Calculated properties

rSCAN predicts that Zn2Al intermetallic (No. 164) (remark: doubtful) has a ⟨v_F⟩ of 12.69 10⁵ m/s. DFT-PBEsol predicts that WCuAl2 (P4/mmm) has a mean atomic volume of 13.9 Å3/atom. DFT-PBEsol predicts that NaMgBN2 (No. 119) has a bulk modulus of 71 GPa. PET-MAD-S 1.6+D3(BJ) (machine-learned potential) predicts that ZnN6 (P21/c) (+2% biaxial strain in the (001) plane) has a softest optical mode frequency at q = 0 (negative if unstable) of 25.54 cm⁻¹. SOGGA predicts that Mg5TiGa2 (C222) has a mean atomic volume of 18.9 Å3/atom. HSE06+D3(BJ) predicts that Pb2Ca2IBr7 (No. 8) has a bulk modulus of 17 GPa. DFT (r2SCAN) gives CrNi2 intermetallic (No. 63) a ρ_calc of 8.856 g cm⁻³, a mean nearest-neighbour (NN) spacing of 2.441 Å, a cell length a of 7.360 Å, a unit cell dimension b of 4.315 Å, a unit-cell edge length c of 4.000 Å and a mean Cr-site bond distance (CN = 12) of 2.470 Å. optB88-vdW gives the titanium gallium nitride Ti2GaN (No. 160) (remark: doubtful: it includes the strain energy of another functional's geometry) an enthalpy of formation of -1.28 eV atom⁻¹. hybrid DFT (HSE06) predicts that Sc4Bi2AsTe (No. 65) has a softest optical mode frequency at q = 0 (negative if unstable) of 63.48 cm⁻¹. AM05 gives BaCdB2O5 (No. 5) a calculated energy band gap of 2.95 eV. DFT (r2SCAN) predicts that CsInBr2 (R-3m) (+2.25% biaxial strain in the (0001) plane) has an energy relative to the unstrained structure of 1.475 meV per atom and a mean in-plane stress σ_∥ (positive = tensile) of 0.245 GPa. DFT-PBEsol gives FeNi5Zn2C2 (I4/mmm) a bulk modulus of 227 GPa.